Q: What does PBEsol ΔSCF on r2SCAN+rVV10 geometries give for a surface Si atom (bonded to 3 O, and to O of the adsorbate; 1.0 Å below the adsorbate-free surface's top heavy atom) beside reacted acetic acid (split into C2H3O2 (on Si) and H (on O)) on dehydrated amorphous SiO2 with strained, exposed Si sites and 1.4 free OH/nm² (adsorbed at an areal density of 0.69/nm²) (remark: its lab check passed, but had no case like this; one small patch, and a learned potential made the glass; the surface is metastable, as it has a lower form; other products may be lower)?
A: The Si 2p3/2 BE (vs. E_vac of the adsorbate-free surface, one-point calibration to experiment) is 109.32 eV and the Si 2p3/2 core-level shift with respect to the substrate line is 0.75 eV.